First-principles data

## O-covered Ag(111) at a coverage of 1.2 O atoms/nm², starting from the clean surface, removal of one surface atom as AgO(g), 0.86 nm² slab cell
RPBE//r²SCAN+rVV10 results
remark: not checked against measurements; an upper bound
E_rem, lowest value among the sites found, any ligands sourced from the surface: 3.27 eV

## bare Ta(110), ordered monolayer of the phosphonic acid C11H26NO3P (R-PO(OH)2 → RPO3H* + ½ H2, R = 11-aminoundecyl), 3.72 molecules per nm², 2 per cell
rev-vdW-DF2 results
remark: this kind of calculation missed its lab check
height of the monolayer's topmost atom above that of the uncoated surface, excluding hydrogen atoms: 13.3 Å

## H3PO4 attack on a ZrF3-OZr(OH)3 cluster representing ZrO2 with Zr–O bond rupture in aqueous medium, 3 extra explicit H2O, [etchant] = 1 M, incoming ligand coordinates to the metal first
ωB97M-V/C-PCM//B3LYP-D4 results
remark: this method missed its lab check; includes the metal's uptake of water; the metal may hold too few waters; forms with a further bridge, which can be much lower, were left out
free energy of the Zr–O bond-forming transition state TS1 relative to the isolated reactants at 25 °C: -119.2 kJ mol⁻¹
ΔG(separated reactants → TS2) at 25 °C (H transfer): -149.5 kJ mol⁻¹
relative Gibbs energy of the third transition state (Zr-O bond formation, 25 °C, separated reactants = 0): -135.7 kJ mol⁻¹

## AlH(CH3) on Al-precovered (17.2 nm⁻²), Al-terminated Al3Ta(110), slab cell with a surface area of 1.4 nm²
rev-vdW-DF2 results
shortest Al(adsorbate)–Al(surface) bond length: 2.74 Å
nearest surface Al distance from adsorbate H: 1.81 Å
Al-C bond length of the adsorbed species: 1.97 Å
C-H bond length of the adsorbed species: 1.10 Å
Al-H bond length of the adsorbed species: 1.74 Å

## interstitial O atom in the vicinity of the a-HfO2/a-InGaZn4O7 interface, distance to interface 2 = 1.0 Å, in a-InGaZn4O7, CN(O) = 2 at q = +2, CN(Hf) = 2 and CN(Zn) = 1 at q = -2
HISS results
remark: one site in one model; a metastable level in HSE06; the glass itself may hold the carrier; the defect moves or rebonds away from this site; not converged with the cell's size; its depth differs with its charge; the same calculation in HSE06 missed its lab check
defect level (0/-1) above EV of a-InGaZn4O7: 3.20 eV

## reaction Ni(iPr-amd)2* → Ni(CH3CH(CH2)NC(CH3)NCH(CH3)CH3)(iPr-amd)* + H* on Al/Ni-terminated NiAl(110) precovered with 8.5 H per nm², 1.64 nm² cell, iPr-amd: N,N'-diisopropylacetamidinate
rev-vdW-DF2 results
remark: this method missed its lab check on clean surfaces' barriers; the barrier may be too low, as DFT didn't follow the whole path; the clean surface was searched harder than the layer
ΔEa,app (covered − clean), with gas-phase reference states: 0.72 eV

## [Pb(C10H12N2O8)]²⁻ dianion in the aqueous phase, roughly trigonal prismatic, singlet, ligand bound by 2 amine N and 4 carboxyl O; ligand, in any protonation state: ethylenediaminetetraacetate
ωB97M-V/SMD//B3LYP-D4 with no outer waters results
min. Wiberg BO for Pb–O(carboxyl): 0.18
WBI_max for Pb–O(carboxyl): 0.24
Pb–ligand Wiberg bond order (amine N donor): 0.26

## acid hydrolysis of the Sn–O bond in the SnO cluster model Sn(OH)-OSnOH by aqueous H3O⁺, 3 additional explicit water molecules, 1 M etchant, hydrolysis
LC-ωPBE-D3(BJ)/SMD//B3LYP-D4 results
remark: this method missed its lab check; rough, as its top isn't a saddle; the metal has fewer neighbors than in many solids, so may react far more easily than its film; the metal may hold too few waters; ωB97M-V's barriers on metals are below measured ones; forms with a further bridge, which can be much lower, were left out
effective activation Gibbs energy at 25 °C (maximum rise above the lowest preceding minimum, reactants included): 36.9 kJ mol⁻¹
common logarithm of the transition-state theory (TST) rate per bond per second in 1 molar etchant at 25 °C: 6.3